DFT results

type-II clathrate germanium(111) surface (Fd$\bar{3}$m, No. 227), outermost layer 6 Ge, subsurface 3 Ge, from the bulk band edges / r2SCAN meta-GGA / electron affinity (EA): 4.27 eV [measured: Ge (diamond, Fd-3m): electron affinity 4.13 eV (298 K)]
Ca$_2$ZrO$_4$(111) surface (Pbam, No. 55), outermost layer 2 O, subsurface CaO, from the bulk band edges / HSE06 hybrid DFT / electron affinity (EA): 0.53 eV
ordered Mg$_{0.75}$Zn$_{0.25}$Te(110) surface (P$\bar{4}$3m, No. 215), outermost layer MgZnTe$_2$, subsurface Mg$_2$Te$_2$, from the bulk band edges / HSE06 hybrid DFT / electron affinity (EA): 3.45 eV
BiMnGeO$_5$(110) surface (C2/c, No. 15), outermost layer O, subsurface GeO, from the bulk band edges / r2SCAN+U / electron affinity (EA): 4.98 eV
Zn$_4$MnTe$_5$(11$\bar{4}$) surface (Cm, No. 8), outermost layer Zn$_4$MnTe$_5$, subsurface Zn$_4$MnTe$_5$, from the bulk band edges / r2SCAN+rVV10 / electron affinity (EA): 3.52 eV
yttrium indate(001) surface (Pnma, No. 62), outermost layer 2 O, subsurface O, from the bulk band edges / HSE06 hybrid DFT / electron affinity (EA): 2.44 eV
C16H15CdClN2O2S (P-1), (10-1) surface, terminated by H over H (out of CH2), S, C, a half-occupied layer of C, H, CH (out of CH2), CH and C, from the bulk band edges / r2SCAN+rVV10 / electron affinity (EA): 3.70 eV
ordered In$_{0.5}$Ga$_{0.5}$N(101) surface (I$\bar{4}$2d, No. 122), outermost layer half a plane of N, subsurface In, from the bulk band edges / r2SCAN meta-GGA / electron affinity (EA): 4.81 eV
ordered Mg$_{0.5}$Cd$_{0.5}$GeP$_2$(110) surface (I$\bar{4}$, No. 82), outermost layer P, subsurface CdGe, from the bulk band edges / HSE06 hybrid DFT / electron affinity (EA): 3.65 eV
barium pyroselenite(011) surface (P2$_1$/c, No. 14), outermost layer half a plane of O, subsurface Se, O, O, Se, half a plane of O and O, from the bulk band edges / HSE06 hybrid DFT / electron affinity (EA): 2.54 eV
LaNiB3O7 (Cmme), (221) surface, ending in 2 O over B, from the bulk band edges / HSE06 hybrid DFT / electron affinity (EA): 2.14 eV
stannite-type copper iron tin selenide(101) surface, outermost layer half a plane of Sn, subsurface Se, from the bulk band edges / r2SCAN meta-GGA / electron affinity (EA): 5.05 eV
CuBe2GaS4 (I-42m), (110) surface, ending in CuGaS2 over Be2S2, from the bulk band edges / HSE06 hybrid DFT / electron affinity (EA): 2.72 eV
double perovskite Ca2MnWO6(001) surface, top layer a half layer of Ca, then O, O, O, MnW, O, O, O, 2 Ca and O, from the bulk band edges / HSE06 hybrid DFT / electron affinity (EA): 0.76 eV
ZrSnF$_6$(011) surface (P2/c, No. 13), outermost layer F (out of ZrF), subsurface F, F, Zr (out of ZrF) and SnF, from the bulk band edges / r2SCAN+rVV10 / electron affinity (EA): 3.68 eV
SrRh2O4 (Pmmn), (011) surface, ending in half a plane of Rh over 2 O and Sr, from the bulk band edges / HSE06 hybrid DFT / electron affinity (EA): 2.02 eV
ThGeO4 (I41/a), (110) surface, ending in 2 O over ThGe, from the bulk band edges / r2SCAN meta-GGA / electron affinity (EA): 2.30 eV
hexagonal tungstia(10$\bar{1}$0) surface (P6/mmm, No. 191), outermost layer half a plane of WO, subsurface 2 O, from the bulk band edges / r2SCAN meta-GGA / electron affinity (EA): 7.36 eV [measured: WO3 (P21/c): electron affinity 6.4 eV]
La$_4$Ge$_3$S$_{12}$(11$\bar{2}$0) surface (R3c, No. 161), outermost layer S (out of LaS$_2$), subsurface LaS (out of LaS$_2$) and GeS, from the bulk band edges / HSE06 hybrid DFT / electron affinity (EA): 3.80 eV
wolframite-type nickel(II) molybdate(010) surface (P2/c, No. 13), outermost layer 2 O, subsurface Ni, from the bulk band edges / HSE06 hybrid DFT / electron affinity (EA): 4.12 eV
Rb$_3$Au$_3$Sb$_2$(01$\bar{1}$2) surface (R$\bar{3}$m, No. 166), outermost layer half a plane of RbAu, subsurface Rb, from the bulk band edges / r2SCAN+rVV10 / electron affinity (EA): 1.66 eV
Ag2Al2TeSe3 (C2), (001) surface, ending in Ag over Te, from the bulk band edges / HSE06 hybrid DFT / electron affinity (EA): 3.72 eV
palmierite-type tribasic barium phosphate(01$\bar{1}$5) surface, outermost layer 3 O, subsurface O, from the bulk band edges / r2SCAN meta-GGA / electron affinity (EA): 0.48 eV
RbCd(CO$_3$)F(0001) surface (P$\bar{6}$m2, No. 187), outermost layer CdCO$_3$, subsurface RbF, from the bulk band edges / HSE06 hybrid DFT / electron affinity (EA): 3.51 eV